DFT results

[r2SCAN] YNbPd2Sn2 in #122: net magnetization = 0.00 μ_B/atom
[r2SCAN] SmMg3N3 in R3m (remark: 4f moments left out): net magnetization = 0.00 μ_B/atom
[rev-vdW-DF2] herzenbergite (SnS): net magnetization = 0.00 μ_B/atom
[r²SCAN+rVV10] TlAg5Se3 in #127: net magnetization = 0.00 μ_B/atom
[r2SCAN] MnNi2Pd in #123: net magnetization = 1.37 μ_B/atom
[r²SCAN+U] K2WBr6 in #87: net magnetization = 0.00 μ_B/atom
[r²SCAN+rVV10] Tl2MnCrCl6 in #139: net magnetization = 0.00 μ_B/atom
[r²SCAN+rVV10] CaCdS2 in #166: net magnetization = 0.00 μ_B/atom